First-principles data

Within DFT-r2SCAN, MnSnN$_2$ (P3m1, No. 156) (remark: doubtful: it includes the strain energy of another functional's geometry) is found to have a ΔH$_f$ of 0.0 eV per atom.
Within LAK, TaNbCo$_4$ (P$\bar{6}$m2, No. 187) (non-spin-polarized) is found to have a computed energy gap of 0.0 eV.
Within rSCAN, Au$_6$InSn (P4/mmm, No. 123) (remark: doubtful: it includes the strain energy of another functional's geometry) is found to have a ΔH$_f$ of 0.0 eV per atom.
Mg$_2$CaHgSe$_4$ (R3m, No. 160) was studied in SevenNet-l3i5 (machine-learned potential), where its elastic stiffness constant C$_{11}$ equals 78.68 GPa, its elastic stiffness constant C$_{12}$ equals 53.38 GPa, its elastic stiffness constant C$_{13}$ equals 40.26 GPa, its elastic stiffness constant C$_{33}$ equals 96.14 GPa and its elastic stiffness constant C$_{44}$ equals -148.0 GPa.
Within MACE-MPA-0 (machine-learned potential), ZnBi$_2$SnO$_6$ (R3, No. 146) is found to have an elastic stiffness constant C$_{44}$ of 18.80 GPa, a Hill-averaged Poisson ratio of 0.405, a longitudinal sound speed in the polycrystalline material of 3.495 km/s, a polycrystalline shear wave velocity of 1.397 km/s and a Debye temperature from elastic wave velocities of 195.4 K.
La$_3$Au (P6$_3$/mmc, No. 194) was studied in PET-OMat-S (machine-learned potential), where its V/N equals 30 Å³ per atom.
Within rigid-ion Morse (force field), Si$_2$GeO$_6$ (C222, No. 21) ((100) plane strained biaxially by +3%) is found to have a V/N of 15 Å³ per atom.
Y2GaVO7 (Cm) (-2.25% uniaxial strain along [010], other dimensions held) was studied in DFT-PBEsol (remark: doubtful), where its hole effective mass (harmonic mean over directions) equals 4.044 m_0.
Mo$_3$CrN$_4$ (C2/m, No. 12) (+1% uniaxial strain parallel to [0001]) was studied in DFT-HSE06, where its maximum local spin moment equals 2.265 Bohr magnetons.
VNb$_2$TaO$_8$ (Pm, No. 6) was studied in DFT-PBEsol, where its min. V–1NN distance equals 1.945 angstrom and its maximum first-shell V–neighbour separation r$_{max}$ equals 2.040 angstrom.
Within CHGNet 0.3.0 (machine-learned potential), GeSiO4 (Pc) (+3% biaxial strain in the (001) plane) is found to have a V/N of 16 Å³ per atom.
Mg$_4$GeHfO$_8$ (P3m1, No. 156) was studied in MACE-MPA-0 (machine-learned potential), where its modulus of rigidity (Hill average) equals 33.50 GPa, its Young's modulus (Voigt–Reuss–Hill average) equals 90.37 GPa, its elastic stiffness constant C$_{11}$ equals 139.9 GPa, its elastic stiffness constant C$_{12}$ equals 72.40 GPa, its elastic stiffness constant C$_{13}$ equals 55.34 GPa and its elastic stiffness constant C$_{33}$ equals 276.0 GPa.
Pb2GeSi5 (Cm) was studied in DFT (LDA), where its softest optical mode frequency at q = 0 (negative if unstable) equals 41.09 1/cm.
Sr$_3$HfTi$_2$O$_9$ (P4/mmm, No. 123) ((110) plane strained biaxially by +0.8%) was studied in MACE-MPA-0+D3(BJ) (machine-learned potential), where its strain energy E$_s$ equals 1.763 meV atom⁻¹ and its mean in-plane stress (negative in compression) equals 2.732 GPa.
Within PET-OMat-S (machine-learned potential), tungsten phosphide (WP) (P6$_3$mc, No. 186) is found to have a ΔH$_f$ of 0.1 eV per atom.
Cr$_6$WO$_{12}$ (R$\bar{3}$, No. 148) was studied in PBE+U, where its V/N equals 15 Å³ per atom.
Within DFT-PBEsol, HfZrPdAl (F$\bar{4}$3m, No. 216) is found to have a computed energy gap of 0.0 eV.
Within DFT-r2SCAN, a sheet of Mo$_2$S$_2$SeTe (remark: doubtful: it includes the strain energy of another functional's geometry) is found to have a ΔH$_f$ of -0.7 eV per atom.
SnHg$_2$SeTe$_2$ (P3m1, No. 156) was studied in r2SCAN+rVV10, where its electronic density of states near the Fermi level (within about 0.2 eV) equals 0.244 states/eV per atom.
Within DFT (LDA), AlBP2 (P3m1) is found to have a hole effective mass (harmonic mean over directions) of 0.429 m_0.
Within DFT-PBEsol, Nb$_2$Se$_3$Te (P3m1, No. 156) (P3m1 configuration, 20% heteroatomic pairs) is found to have an electronic density of states near the Fermi level (within about 0.4 eV) of 0.731 states/eV per atom.
TaNbO5 (Cm) (+2.25% shear strain between [100] and [010]) was studied in DFT-PBEsol, where its computed energy gap equals 1.8 eV.
Within GLLB-SC, aluminum phosphate (AlPO$_4$) (I$\bar{4}$, No. 82) (+2.4% uniaxial strain parallel to [110]) is found to have a m$_e$* of 0.61 m_0.
Within DFT-PBE, Sr$_2$TiVO$_6$ (P4/mmm, No. 123) ((100) plane strained biaxially by +1.6%) is found to have a V/N of 12 Å³ per atom.